compound, symmetry, case, method, remark, calculated E_gap [eV]
NbW3S2Se6, P-6m2, -, v2-sregTM, -, 0.00
CsKBi3, Fmmm, -, MVS, -, 0.00
C26H26S2, P-1, pressurized to 2 GPa, DD-r2SCANH, -, 3.71
C4H16Cl6N2Pt, Immm, "-2.4% strain along the [100] axis, no transverse cell relaxation", HSE06+D3(BJ), -, 3.51
NiPd2CuSn4, C2/m, uniaxial strain ε = -1.2% along [001], HSE06, -, 0.00
Zr4CuAl, P4/mmm, -, optB88-vdW, -, 0.00
Mn2CrGeS6, R3, -, PBEsol, -, 0.00
MoPt2, P6/mmm, -, HSE06, -, 0.00
MnCo3, P63/mmc, +1% biaxial strain in the (0001) plane, PBEsol+DMFT, -, 0.00
C3H5AuClN, P2_1/m, pressurized to 2 GPa, evGW0@r2SCAN, -, 5.42
Co2Si3, P-3m1, -, r²SCAN, -, 0.00
Pt2TiTeSe5, Cm, in the Pt2PdTeSe5 lattice, HSEsol, -, 0.00
C4H4O2, P-1, pressurized to 4 GPa, HSE06+D3, -, 4.98
NbMnPt4Al2, P4/mmm, -, PBEsol+DMFT, not the ground state, 0.00
Hf2NbVO8F2, Cm, -, r2SCANh, -, 4.37
La2GeBr2, P-3m1, -, MS0, -, 0.45
Mg6TiS8, Fm-3m, -, DD-RSH-CAM, -, 2.97
MnFe2Pt2Pd5, P4mm, (001) in-plane biaxial strain of -1.6%, PBEsol, -, 0.00
AgZn5, Cmmm, uniaxial strain ε = -1.5% along [010], r²SCAN, -, 0.00
Mg2MnCdSeTe3, Pm, -, LDA, not the ground state, 0.95
Ti10B5CSi4, Pm, -, r2SCAN+D3(BJ), -, 0.00
TiSi2O6, C2, strained +5.4% in shear between [001] and [010], rSCAN, -, 4.70
Sr2MgH6, P-3m1, -, HSE06, -, 3.72
CaPtO3, Cmcm, strained +2.25% in shear between [100] and [010], HSE12, -, 3.56
AuNiS2, C2/c, -, PBEsol, -, 0.00
BaMoS4, I4_1/a, -, GW (G0W0@HSE06), -, 2.66
Mn2Co2Al7, C2/m, (001) in-plane biaxial strain of -1%, PBEsol+DMFT, -, 0.00
CH7N7O4, Pc, -, LDA, -, 2.08
Ag2Cu2CrTe4, C2/m, in the Na2Cu2CrTe4 lattice, HSE06, -, 0.00
Au4SrAs2, R-3m, -, mBEEF, -, 0.00
W3Si2, P4/mbm, (001) in-plane biaxial strain of +1%, r²SCAN, -, 0.00
Pb3Cd2Te5, R-3m, -, HSE06, -, 0.43